Computed values

At the harmonic transition-state theory on RPBE//rev-vdW-DF2 level, the reaction RhCp(CO)2* → RhCp(CO)* + CO* on Rh(111) precovered with 5.7 NH per nm² (surface cell area 1.57 nm²) (remark: may be too fast, as any rise to the separated fragments isn't counted) shows a log10 of the forward rate coefficient in s⁻¹ at 200 °C of 10.0, a log10 of the forward rate coefficient in s⁻¹ at 300 °C of 10.6, a log10 of the forward rate coefficient in s⁻¹ at 400 °C of 10.9 and a log₁₀ of the reaction probability per gas-surface collision at 300 °C, without blocking by the layer of -4.0.
According to harmonic transition-state theory on r²SCAN+rVV10//rev-vdW-DF2, CH3C(O)CCHC(CCH)CH(C)CH2* → CH2CH(C)C(CCH)CHC* + CH3CO* on Ru(10-15) (remark: the same calculation in rev-vdW-DF2 missed its lab check on barriers) has a log10 of the forward rate coefficient in s⁻¹ at 200 °C of 6.3, a log10 of the forward rate coefficient in s⁻¹ at 300 °C of 7.5, a log10 of the forward rate coefficient in s⁻¹ at 400 °C of 8.3 and a log10 of the reverse rate constant in s⁻¹ at 300 °C, per site at unit coverages of 7.0.
According to harmonic transition-state theory on r²SCAN+rVV10//rev-vdW-DF2, the step NH3* + F* → NH2* + HF* on Mo(110) with a preadsorbed F coverage of 7.1 nm⁻² (surface cell area 1.12 nm²) (remark: the same calculation in rev-vdW-DF2 missed its lab check on clean surfaces' barriers; the layer rearranges into a higher form than its reference, and a lower one may exist) has a common logarithm of the rate constant of the forward reaction in s⁻¹ per site, at 200 °C and unit coverages of 3.9, a common logarithm of the rate constant of the forward reaction in s⁻¹ per site, at 300 °C and unit coverages of 5.5 and a common logarithm of the rate constant of the forward reaction in s⁻¹ per site, at 400 °C and unit coverages of 6.7.
At the harmonic transition-state theory on r²SCAN+rVV10//rev-vdW-DF2 level, the SiClN(CH3)2* → SiN(CH3)2* + Cl* step on the Si-terminated IrSi(011) slab (axes b < a < c) (remark: the same calculation in rev-vdW-DF2 missed its lab check on barriers) shows a log10 of the forward rate coefficient in s⁻¹ at 200 °C of 4.0, a log10 of the forward rate coefficient in s⁻¹ at 300 °C of 5.5, a log10 of the forward rate coefficient in s⁻¹ at 400 °C of 6.6 and a log10 of the reverse rate constant in s⁻¹ at 300 °C, per site at unit coverages of 8.7.